Simulation summary

monoclinic ZrO2, vacancy-vacancy pair (Va_O–Va_O), charge +1, spin 1/2, on the O site with 4 Zr at a mean 2.21 Å and the O site with 3 Zr at a mean 2.09 Å, about C1 symmetry, nucleus: Zr with 6 O at 2.03 to 2.26 Å, with the most spin by r²SCAN on HSE06 geometries (remark: hardly checked against measurements for such a metal; the orbital term is left out, and may be large; the isotropic part lacks core polarization; in a test radical the isotropic part was over 25% off the all-electron value) -> axial ⁹¹Zr hyperfine coupling b (A∥ = a + 2b) -12.6 MHz